First-principles data

Calculations on a Sb_Te center in Ba₂SeTe (R-3m) (substituted fraction x = 1/7) with r²SCAN yield a lattice parameter a of 4.832 Å, a lattice parameter c of 23.94 Å, an average bond length at the dopant site (6 nearest neighbors) of 3.519 Å and a change in average atomic volume of 0.242 %.